DFT results

the Hf⁺ + NCO + 2e⁻ product channel in the electron ionization of gas-phase Hf(NCO) was studied in r2SCAN-D4//ωB97X-D3(BJ) (remark: not checked against measurements; an atom's spin-orbit lowering may be too small), where its Eth (thermochemical, 0 K) equals 11.77 eV. the gas-phase dissociative ionization e⁻ + SnMe2(tBu) → SnMe(tBu)⁺ + CH3 + 2 e⁻ was studied in B2GP-PLYP-D3(BJ)//ωB97X-D3(BJ) (remark: not checked against measurements), where its Eth (thermochemical, 0 K) equals 8.78 eV. Within PBE0-D3(BJ)//ωB97X-D3(BJ), the gas-phase dissociative ionization e⁻ + TiCl3(OSiMe3) → TiCl3⁺ + OSiMe3 + 2 e⁻ (remark: not checked against measurements) is found to have an Eth (thermochemical, 0 K) of 13.66 eV. the gas-phase dissociative ionization e⁻ + TaCl(OMe) → Ta(OMe)⁺ + Cl + 2 e⁻ was studied in B2GP-PLYP-D3(BJ)//ωB97X-D3(BJ) (remark: not checked against measurements; a ground state's spin is unsure), where its Eth (thermochemical, 0 K) equals 11.92 eV.